At the DFT-r2SCAN level, MnNi6Be3Si2 (No. 129) shows a magnetic moment of 0.00 Bohr magnetons per atom. According to r2SCAN+rVV10, Zn4As2Se (P4/mmm) has a magnetic moment of 0.00 Bohr magnetons per atom. According to DFT-r2SCAN, NiSbP (Cc) has a magnetic moment of 0.00 Bohr magnetons per atom. According to r2SCAN+rVV10, gamma-MnSe has a magnetic moment of 0.00 Bohr magnetons per atom.